Calculated properties

- reaction Ru(C2H5)Cp(CO)2* + O* → Ru(CH3CH)Cp(CO)2* + OH* on Ru(10-11): RPBE//rev-vdW-DF2 barrier height from the separately adsorbed reactants 1.59 eV
- unsupported 4-cation-layer (001) slab cleaved from ferroelectric o-ZrO₂ (Pca21), polar axis [001], substitutions of 2 F for one O, 2 per side per 27 Å², surfaces named by the polarization before relaxation: one-shot HSE06 on r2SCAN+rVV10 orbitals and geometries (remark: not checked against measurements; the film left that phase as it relaxed, and what it became depends on the search; rough, as the bare film leaves this phase) energy of the exchange reaction between the bare film and HF, evolving H₂O, per O replaced by 2 F (negative if exothermic) -2.346 eV
- CNH(ads) on TiN(100) with N/Ti termination: optB88-vdW//rev-vdW-DF2 (remark: the same calculation in rev-vdW-DF2 missed its lab check) energy of formation from CH₄(g), NH₃(g) and H₂(g) 2.72 eV
- amorphous Ta2O5 with 4.7 OH per nm², reaction SiMe2(NMe2)2 → SiC6H18N2(H)* (in which the surface's O-H bond parts, with what it took from the surface in brackets; SiMe2(NMe2)2 = bis(dimethylamino)dimethylsilane), 1.27 nm² cell, gas at 10 Pa: transition-state theory on ωB97M-V//r2SCAN+rVV10 (remark: r2SCAN+rVV10 missed its lab check on sticking probabilities; no saddle was found; one patch of a glass that a learned potential made; the product can fall back, so it assumes a further step that takes 1 s; the slab has a lower form) log10(r_net / s⁻¹) per site at 150 °C, competing reactions neglected 2.9, log10(r_net / s⁻¹) per site at 250 °C, competing reactions neglected -0.5, log10(r_net / s⁻¹) per site at 350 °C, competing reactions neglected -2.8, log10(r_net / s⁻¹) per site at 450 °C, competing reactions neglected -4.4
- a shorted capacitor of polar (Pca21) Hf0.5Zr0.5O2 (001) between O-ended IrO2(100) electrodes, 8 cation planes thick, ordered alloy, rutile IrO2 strained to fit the film, abrupt single-domain model, polarization counted from cubic fluorite: RPBE on r2SCAN+rVV10 geometries (remark: not checked against measurements; the film became distorted at an interface) electric field in the film perpendicular to the interfaces (positive in the polarisation direction) -9.2 MV/cm
- Si-N cleavage reaction in silicon nitride wet etching by aqueous HF₂⁻ (model cluster Si(NH₂)₂(OH)-NHSiH₃), 3 extra explicit H2O, [etchant] = 1 M, associative pathway: r2SCAN-D4/SMD//B3LYP-D4 (remark: this method missed its lab check; the change with temperature is unreliable; probably overstates the barrier, as another protonated group would leave first; ωB97M-V's Si-N barriers are far below those from measured etch rates) log10 of the Eyring rate constant per bond (s⁻¹) at 80 °C and 1 M etchant 1.9
- Mo(PF₃)₆* → Mo(PF₃)₅* + PF₃* on Si-terminated Mo₃Si(110): rev-vdW-DF2 (remark: this method puts whole depositions too far uphill; a ligand is bound by another atom than usual) reaction energy relative to isolated adsorbed species, without coadsorbate interactions -1.04 eV
- clean Si(100)-p(2×2) with buckled dimers, Al atom (bonded to C and 2 Cl, and to Si of the surface) of intact adsorbed AlMeCl2, at a coverage of 0.85/nm²: HSE06 ΔSCF on r2SCAN+rVV10 geometries (remark: its lab check passed, but had no case like this; its calibration, in a metal, may not carry over; at best metastable, as a reacted form is lower) Al 2p3/2 binding energy (referenced to the vacuum level of the adsorbate-free surface, calibrated to one measured line) 79.35 eV